intermediate formed when WO2Cl2 undergoes gas-phase ligand exchange with BBr3 to yield WO2BrCl and BBr2Cl, singlet, whose only reacting bonds are the old W-Cl and the new W-Br, off the path by ωB97X-D3(BJ) => tungsten–chlorine distance for the bond that the reaction cleaves 2.29 angstrom, W–Cl Mayer BO (bond cleaved in the reaction) 1.12, boron–bromine distance for the bond that the reaction cleaves 3.52 angstrom, B–Br Mayer BO (bond cleaved in the reaction) 0.00, W–Br separation for the bond created by the reaction 2.44 angstrom, Mayer bond order of the new W–Br bond made by the reaction 1.11
WH3(O)Cl···AlH2Cl product complex formed by gas-phase ligand exchange between WH2(O)Cl2 and AlH3, spin singlet by ωB97X-V => tungsten–chlorine distance for the bond that the reaction cleaves 2.65 angstrom, W–Cl Mayer BO (bond cleaved in the reaction) 0.36, aluminum–hydrogen distance for the bond that the reaction cleaves 3.72 angstrom, Al–H Mayer BO (bond cleaved in the reaction) 0.00, W–H separation for the bond created by the reaction 1.68 angstrom, Mayer bond order of the new W–H bond made by the reaction 0.96
gas-phase reaction WCl3F2 + HF → WCl2F3 + HCl by ωB97X-D3(BJ) => length of the reacting W–Cl bond in the first reactant 2.22 angstrom, Mayer bond order of the reacting W-Cl bond in the first reactant 1.25, W Hirshfeld charge (first reactant) 0.70 e, r(H-F) for the reacting bond of reactant 2 0.93 angstrom, H-F Mayer BO (reacting bond, reactant 2) 0.97